Computed values

Compound, Space group, Functional, Result
Sr6CaZr(BO3)6, R-3, r2SCAN, nearest-neighbour bond length d(B–O) 1.36 Å; nearest-neighbour bond length d(Zr–O) 2.08 Å; nearest-neighbour bond length d(Ca–O) 2.37 Å; nearest-neighbour bond length d(Sr–O) 2.48 Å
NiSi₃P₄, "I4̄2m, tetragonal", r2SCAN, nearest-neighbour bond length d(Ni–P) 2.15 Å; nearest-neighbour bond length d(Si–P) 2.26 Å
Ba3Al3P5, R-3c, r2SCAN+rVV10, nearest-neighbour bond length d(Al–P) 2.32 Å; nearest-neighbour bond length d(Ba–P) 3.15 Å
Ti₃P, "P4₂/n, tetragonal", r2SCAN, nearest-neighbour bond length d(Ti–P) 2.48 Å
WNi₆Ga, "P4/mmm, tetragonal", r2SCAN, distance between nearest nickel atoms 2.51 Å; nearest-neighbour bond length d(W–Ni) 2.51 Å; nearest-neighbour bond length d(Ni–Ga) 2.52 Å
CH₃N₅OZn, "Pbcm, orthorhombic", r2SCAN+rVV10, nearest-neighbour bond length d(O–H) 0.96 Å; nearest-neighbour bond length d(N–H) 1.01 Å; distance between nearest nitrogen atoms 1.28 Å; nearest-neighbour bond length d(C–N) 1.33 Å; nearest-neighbour bond length d(Zn–O) 1.92 Å
orthorhombic In₂W₃O₁₂, -, r2SCAN, nearest-neighbour bond length d(W–O) 1.77 Å; nearest-neighbour bond length d(In–O) 2.11 Å
AlS, "C2/m, monoclinic", r2SCAN+rVV10, nearest-neighbour bond length d(Al–S) 2.31 Å
KMo2O2Cl6, C2/m, r2SCAN+U+rVV10, nearest-neighbour bond length d(Mo–O) 1.88 Å; nearest-neighbour bond length d(Mo–Cl) 2.36 Å; nearest-neighbour bond length d(K–Cl) 3.16 Å
CuCrSe₂, "R3m, rhombohedral", r2SCAN, nearest-neighbour bond length d(Cu–Se) 2.32 Å; nearest-neighbour bond length d(Cr–Se) 2.51 Å
gamma TiAl, -, r2SCAN, distance between nearest aluminum atoms 2.81 Å; distance between nearest titanium atoms 2.81 Å
L12 ScIr3, Pm-3m, r2SCAN, nearest-neighbour bond length d(Sc–Ir) 2.77 Å
Ba₅Bi₂O₁₀, "Cc, monoclinic", r2SCAN, nearest-neighbour bond length d(Bi–O) 2.05 Å; nearest-neighbour bond length d(Ba–O) 2.50 Å
HgBiSb, "I4mm, tetragonal", r2SCAN+rVV10, nearest-neighbour bond length d(Bi–Sb) 3.01 Å; distance between nearest mercury atoms 3.16 Å
Gd2SiO5, P21/c, r2SCAN, nearest-neighbour bond length d(Si–O) 1.60 Å; nearest-neighbour bond length d(Gd–O) 2.28 Å
CaCu₃Sn₄O₁₂, "Im3̄, cubic", r2SCAN, nearest-neighbour bond length d(Cu–O) 1.97 Å; nearest-neighbour bond length d(Sn–O) 2.06 Å; nearest-neighbour bond length d(Ca–O) 2.70 Å
LaCo, "R3̄m, rhombohedral", r2SCAN+rVV10, distance between nearest cobalt atoms 2.31 Å; nearest-neighbour bond length d(La–Co) 3.06 Å
Mg₄Pt₁₅Sb, "P4/mmm, tetragonal", r2SCAN, nearest-neighbour bond length d(Mg–Pt) 2.76 Å; distance between nearest platinum atoms 2.77 Å; nearest-neighbour bond length d(Pt–Sb) 2.79 Å
Mg2ZnN2, I4/mmm, r2SCAN, nearest-neighbour bond length d(Zn–N) 1.82 Å; nearest-neighbour bond length d(Mg–N) 2.15 Å
SrNiF₆, "R3̄m, rhombohedral", r2SCAN+U, nearest-neighbour bond length d(Ni–F) 1.77 Å; nearest-neighbour bond length d(Sr–F) 2.65 Å
V₂B₃, "Cmcm, orthorhombic", r2SCAN, distance between nearest boron atoms 1.72 Å; nearest-neighbour bond length d(V–B) 2.20 Å
quadruple perovskite SrCu₃Fe₄O₁₂, "Im3̄, cubic", r2SCAN+U, nearest-neighbour bond length d(Cu–O) 1.85 Å; nearest-neighbour bond length d(Fe–O) 2.00 Å; nearest-neighbour bond length d(Sr–O) 2.65 Å
Sr₆ZnN, "C2/m, monoclinic", r2SCAN+rVV10, nearest-neighbour bond length d(Sr–N) 2.61 Å; nearest-neighbour bond length d(Sr–Zn) 3.24 Å
SrMgO2, Pnma, r2SCAN, nearest-neighbour bond length d(Mg–O) 1.96 Å; nearest-neighbour bond length d(Sr–O) 2.58 Å
BaZnAsF, "P4/nmm, tetragonal", r2SCAN, nearest-neighbour bond length d(Zn–As) 2.58 Å; nearest-neighbour bond length d(Ba–F) 2.63 Å
Cu₃WO₆, "Pa3̄, cubic", r2SCAN, nearest-neighbour bond length d(W–O) 1.80 Å; nearest-neighbour bond length d(Cu–O) 1.93 Å
ZrSe5, Cmcm, r2SCAN+rVV10, distance between nearest selenium atoms 2.37 Å; nearest-neighbour bond length d(Zr–Se) 2.73 Å
NiTi₄S₈, "C2/m, monoclinic", r2SCAN, nearest-neighbour bond length d(Ti–S) 2.39 Å; nearest-neighbour bond length d(Ni–S) 2.40 Å
CuSeO4, P21/m, r2SCAN, nearest-neighbour bond length d(Se–O) 1.63 Å; nearest-neighbour bond length d(Cu–O) 1.92 Å
Ge3O4, P42/mbc, r2SCAN, nearest-neighbour bond length d(Ge–O) 1.90 Å
C₁₈H₁₈ClFeN, "P1̄, triclinic", r2SCAN+rVV10, nearest-neighbour bond length d(H–C) 1.08 Å; nearest-neighbour bond length d(N–C) 1.37 Å; distance between nearest carbon atoms 1.38 Å; nearest-neighbour bond length d(C–Cl) 1.75 Å; nearest-neighbour bond length d(Fe–C) 2.02 Å
MgHf₂Pt₂, "P4/mbm, tetragonal", r2SCAN, nearest-neighbour bond length d(Hf–Pt) 2.73 Å; nearest-neighbour bond length d(Mg–Pt) 2.96 Å